Compound & Space group & Case & Method & Remark & Result & observed \\
\hline
alpha-ThSi2-type LaGe2 & I41/amd & Si substituting for Ge, 1 in 20 & r2SCAN & - & density of states within about 0.4 eV of the Fermi level 0.435 states/eV per atom & - \\
YNb2Ru3 & P4/mmm & neutral interstitial Nb, calculated in a cell of 24 atoms & MS-B86bl & - & density of states within about 0.4 eV of the Fermi level 0.754 states/eV per atom & - \\
Rb2LiTiCl6 & P-3m1 & - & MACE-MPA-0 (machine-learned potential) & - & bulk modulus 17 GPa & - \\
NbPdZn2 & - & (110) film, about 8 Å thick (on the ordered crystal's own axes), with Ta for the outermost Nb & r2SCAN & - & calculated band gap 0.0 eV & - \\
ordered Ge0.75Si0.25 & Pmc2_1 & (010) facet, film thickness: 13.7 Å, termination: H & HSE06 & - & calculated band gap 1.3 eV & - \\
ScI3 & R-3 & sheet, 3 layers & HSE06+D3 & - & calculated smallest direct gap 3.423 eV & - \\
Cr5Ir & P4/mmm & (110) surface, 8.0 Å film & SevenNet-l3i5 (machine-learned potential) & - & surface energy 3.3 J/m2 & - \\
half-Heusler ScNiBi & F-43m & - & HSE06 & - & calculated smallest direct gap 1.321 eV & - \\
YIrAl4Si2 & P4/mmm & substitutional Fe on the Al site, 1-in-16 replacement & PBEsol & - & substitution energy 0.2 eV & - \\
Sr2CaPd3Sb4 & P-4m2 & neutral Sb vacancy (site 3 of 3), 30-atom cell & AM05 & - & density of states within about 0.4 eV of the Fermi level 0.442 states/eV per atom & - \\
Sc2IrAl & P4/mmm & - & PBEsol & - & density of states within about 0.2 eV of the Fermi level 0.485 states/eV per atom; mean Fermi velocity 4.701 10⁵ m/s; shear modulus (Hill average) 30.16 GPa; Young's modulus (Hill average) 83.21 GPa; elastic constant C11 132.2 GPa; elastic constant C12 131.1 GPa & - \\
Ge3Si2C & P3m1 & (11-20) facet, film 3.7 angstroms in thickness & GAM & - & calculated smallest direct gap 0.829 eV & - \\
RhZn2Ga & P6_3/mmc & (0001) facet, film 7.9 angstroms in thickness & TM & doubtful & density of states within about 0.2 eV of the Fermi level 0.447 states/eV per atom & - \\
HfBiTe & R-3m & - & r²SCAN+D3(BJ) & - & density of states within about 0.2 eV of the Fermi level 0.414 states/eV per atom & - \\
Ti2Ir2Au & P4/mbm & substitutional Pd on the Ir site, 1-in-12 replacement & r2SCAN & - & substitution energy 0.4 eV & - \\
LaPdNiSb2 & P4/nmm & neutral vacant Ni site, calculated in a cell of 30 atoms & r2SCAN & - & density of states within about 0.4 eV of the Fermi level 0.443 states/eV per atom & - \\
TiCo2Al2 & R3m & - & r2SCAN & - & density of states within about 0.4 eV of the Fermi level 0.826 states/eV per atom; spin polarisation near the Fermi level -26.85 %; largest spin moment on one atom 1.071 μB & - \\
RhNi & I4_1/amd & (100) facet, film 5.4 angstroms in thickness & PBEsol & - & mean distance to the nearest neighbour 2.503 Å; distance between the film's outermost nuclei 3.525 Å; shortest distance between two atoms 2.487 Å & - \\
ZrRhCuIn & - & (110) film, about 9 Å thick, with silver in place of the outermost copper & HSE12+SOC & - & work function 4.1 eV & - \\
Pd6Cu2B & Fm-3m & substitutional Ag on the Pd site, 1-in-24 replacement & r²SCAN+rVV10 & doubtful & substitution energy 0.4 eV & - \\
Sr2InNbO6 & P21/c & (010) surface, 11.5 Å film & r²SCAN+D3(BJ)-ATM & - & electron affinity 2.8 eV & - \\
ZrNbV2Ge2 & P4mm & substitutional Cr on the Nb site, 1-in-4 replacement & r2SCAN & - & lattice constant a 3.652 Å; lattice constant c 7.210 Å; mean distance from the doped site to its 5 nearest neighbours 2.700 Å; change in volume per atom -0.145 % & - \\
RbAgH2Br4 & I222 & - & TPSS & doubtful & hole mass (harmonic mean over directions) 2.208 m_e & - \\
WV3Se8 & Cm & - & rev-vdW-DF2 & - & density of states within about 0.4 eV of the Fermi level 0.545 states/eV per atom; spin polarisation near the Fermi level -0.53 %; largest spin moment on one atom 0.770 μB & - \\
BeCu2Cl4 & I-42m & neutral Be vacancy, 35-atom cell, from the pure elements & r2SCAN & - & formation energy 3.0 eV & - \\
BeP2 & C2/c & Te substituting for P (site 1 of 5), 1 in 16 & r²SCAN+rVV10 & - & substitution energy 1.8 eV & - \\
high cristobalite (silica) & - & - & r2SCAN & - & calculated band gap 6.0 eV & SiO2 (amorphous, fused silica): band gap = 9.0 eV (298 K) \\
V5MnRu6 & Cmmm & (010) facet, film 12.6 angstroms in thickness & PBEsol & not the ground state & magnetic moment 0.3 μB/atom & - \\
Sc2FeCo3 & P6_3/mmc & (10-10) facet, film 12.6 angstroms in thickness & PBEsol & - & density of states within about 0.2 eV of the Fermi level 1.154 states/eV per atom; spin polarisation near the Fermi level -41.16 %; largest spin moment on one atom 2.061 μB & - \\
Ti3Ni3Ge2Si & P-62m & (10-10) facet, film 5.3 angstroms in thickness & HSE06 & - & density of states within about 0.2 eV of the Fermi level 0.571 states/eV per atom & - \\
La3Pt2In3 & P-62m & neutral vacant La site, calculated in a cell of 24 atoms & PBEsol & - & mean outward shift of the defect site's first shell of neighbours -0.177 Å; largest shift of a host atom 0.657 Å & - \\
Mn2Pd4InSn & R-3m & neutral vacant In site, 32-atom supercell, referenced to the pure elements & HSE06 & doubtful: it includes the strain energy of another functional's geometry & formation energy 2.3 eV & - \\